InGaBi₂ intermetallic (I4̄2d) by r2SCAN+rVV10 -> resistivity times mean free path 591.1 10⁻¹⁶ Ω m², resistivity times mean free path, along the best axis 590.8 10⁻¹⁶ Ω m², resistivity times mean free path, along the worst axis 591.7 10⁻¹⁶ Ω m², spin polarisation of the current, negative for the minority spin 0.00 %
CaAl₂Ge₂ (calcium aluminum germanide) (P3̄m1) by DFT-r2SCAN -> resistivity times mean free path 225.7 10⁻¹⁶ Ω m², resistivity times mean free path, along the best axis 178.2 10⁻¹⁶ Ω m², resistivity times mean free path, along the worst axis 483.1 10⁻¹⁶ Ω m², spin polarisation of the current, negative for the minority spin 0.00 %
Ti₂Rh₅Al intermetallic (Pbam) by DFT-r2SCAN -> resistivity times mean free path 17.9 10⁻¹⁶ Ω m², resistivity times mean free path, along the best axis 13.6 10⁻¹⁶ Ω m², resistivity times mean free path, along the worst axis 36.7 10⁻¹⁶ Ω m², spin polarisation of the current, negative for the minority spin 0.00 %
Ta4CN (C2/m) by DFT-r2SCAN -> resistivity times mean free path 11.4 10⁻¹⁶ Ω m², resistivity times mean free path, along the best axis 10.2 10⁻¹⁶ Ω m², resistivity times mean free path, along the worst axis 12.2 10⁻¹⁶ Ω m², spin polarisation of the current, negative for the minority spin 0.00 %